First-principles data

We ran r2SCAN+rVV10 on SiMe3(NMe2) adsorbed on bare monoclinic HfO2(-111) (molecular adsorption, coverage 0.76 nm⁻²) and found that its shortest bond from adsorbate N to surface Hf is 2.51 Å, its largest change in Si-N bond length on adsorption is 0.080 Å, its largest change in C-N bond length on adsorption is 0.040 Å and its largest change in Si-C bond length on adsorption is -0.010 Å.